First-principles data

crystal & space group & functional & ρ_max/ρ_min over crystal directions & intrinsic (phonon-limited) resistivity along the easy transport direction at 300 K [uOhm cm] & ρ(300 K) for 8 nm × 8 nm wire [uOhm cm] \\
\hline
IrZn & No. 187 & PBEsol & 3.23 & 4.77 & 9.0 \\